Within r2SCAN+rVV10, KAt (space group Fm-3m) is found to have a Pugh's ratio B/G of 1.99, a longitudinal sound velocity vL of 2.17 km/s, a transverse acoustic velocity of 1.19 km/s, an average speed of sound of 1.33 km/s, a TD of 110 K and a minimum lattice thermal conductivity κ_min of 0.20 W/mK.

Within r2SCAN, PbO2 (space group C2/m) is found to have a Pugh's ratio B/G of 2.34, a longitudinal sound velocity vL of 3.48 km/s, a transverse acoustic velocity of 1.81 km/s, an average speed of sound of 2.03 km/s, a TD of 247 K and a minimum lattice thermal conductivity κ_min of 0.66 W/mK.

C8H12ClN3O (space group P-1) was studied in r2SCAN+rVV10, where its Pugh's ratio B/G equals 2.74, its longitudinal sound velocity vL equals 4.10 km/s, its transverse acoustic velocity equals 2.03 km/s, its average speed of sound equals 2.28 km/s, its TD equals 325 K and its minimum lattice thermal conductivity κ_min equals 1.0 W/mK.

Within r2SCAN, CrCoIr2 (space group Pmmn) (remark: metallic, and in good metals electrons carry most of the heat) is found to have a Pugh's ratio B/G of 1.81, a longitudinal sound velocity vL of 5.09 km/s, a transverse acoustic velocity of 2.87 km/s, an average speed of sound of 3.19 km/s, a TD of 404 K and a minimum lattice thermal conductivity κ_min of 1.1 W/mK.

Y4PtIn3 (space group P4/mmm) was studied in r2SCAN (remark: metallic, and in good metals electrons carry most of the heat), where its Pugh's ratio B/G equals 2.55, its longitudinal sound velocity vL equals 3.81 km/s, its transverse acoustic velocity equals 1.93 km/s, its average speed of sound equals 2.17 km/s, its TD equals 220 K and its minimum lattice thermal conductivity κ_min equals 0.50 W/mK.

Ca2Ir3O8 (space group C2/m) was studied in r2SCAN, where its Pugh's ratio B/G equals 3.12, its longitudinal sound velocity vL equals 5.04 km/s, its transverse acoustic velocity equals 2.39 km/s, its average speed of sound equals 2.69 km/s, its TD equals 340 K and its minimum lattice thermal conductivity κ_min equals 0.99 W/mK.

Within r2SCAN, Mg4Cu (space group I4/m) (remark: metallic, and in good metals electrons carry most of the heat) is found to have a Pugh's ratio B/G of 2.03, a longitudinal sound velocity vL of 5.36 km/s, a transverse acoustic velocity of 2.92 km/s, an average speed of sound of 3.26 km/s, a TD of 361 K and a minimum lattice thermal conductivity κ_min of 0.86 W/mK.

Within r2SCAN, LaYSc3 (space group C2/m) (remark: metallic, and in good metals electrons carry most of the heat) is found to have a Pugh's ratio B/G of 2.48, a longitudinal sound velocity vL of 3.98 km/s, a transverse acoustic velocity of 2.04 km/s, an average speed of sound of 2.28 km/s, a TD of 222 K and a minimum lattice thermal conductivity κ_min of 0.48 W/mK.